InAl2Sb3 in P3m1, neutral Al vacancy (site 2 of 2), 24-atom cell, from the pure elements by MACE-MPA-0 (machine-learned potential) → defect formation enthalpy ΔH_f 1.48 eV